First-principles data

r2SCAN with a full core hole run on amorphous InGaZnO4, O atom (of a hydroxyl; neighbours Ga at 1.88 Å (which has 4 O), Zn at 2.06 Å (5 O); H at 0.992 Å; 0.99 Å from the defect) at interstitial H (charge +1; as a hydroxyl; nearest metals Zn at 2.3 Å, Ga at 2.4 Å, Zn at 2.8 Å, In at 3.0 Å and Ga at 3.1 Å), 1 eV broadening, energy scale calibrated to ZnO's measured peak (remark: not checked against measurements; a learned potential made the glass; the structure isn't a minimum in HSE06; includes a lasting rearrangement of the glass) finished: O K-edge σ_abs at peak 1 of 3 = 0.95 Mb, O K-edge XAS peak cross-section (peak 2 of 3) = 1.43 Mb, peak absorption cross section σ_peak at the oxygen K edge (3rd peak out of 3) = 1.17 Mb